Calculated properties

ZrPtAl [P-62m]; GGA-PBEsol; formation energy -1.06 eV/atom
tetragonal Sr4AsBiO [I4mm]; HSE06; calculated band gap 1.71 eV